Q: What does derived from HSE06, and from the study of doping limits (r2SCAN+rVV10, against HSE06's band edges) give for ordered Hg0.5Cd0.5Te0.5Se0.5 in No. 160?
A: The span between the two doping limits is 1.29 eV.

Task: estimate the r2SCAN+rVV10 result for CrIn32Hg7Se24 in No. 1.
Answer: energy of formation -0.38 eV per atom

Q: What does r2SCAN, from the Fermi surface give for YIrSi in P213?
A: The mean plasma frequency is 2.81 eV.

Task: estimate the the study of a defect (r2SCAN, against HSE06's band edges) result for a Na interstitial (Na_i) in SnZrO4 in No. 65.
Answer: defect's formation energy in mid-gap, under the growth that favours it 0.98 eV and interstitial's formation energy in mid-gap, from its element -0.59 eV

Task: estimate the DFT-r2SCAN result for a (001) slab of NaC5H2O5N3·2H2O in No. 11 (remark: about 0.4 eV less on a face of like energy).
Answer: semilocal electron affinity 4.50 eV and semilocal ionisation energy 6.87 eV

Task: estimate the the study of doping limits (r2SCAN, against HSE06's band edges) result for SrTeO4 in No. 60.
Answer: p-type doping limit above the valence-band top 1.20 eV

Task: estimate the r2SCAN+U result for Ca7Ce8Re8CdH48 in F-43m.
Answer: volume 11.0 Å³ per atom

Task: estimate the DFT-r2SCAN result for Zr3N2 in No. 71.
Answer: volume 14.7 Å³ per atom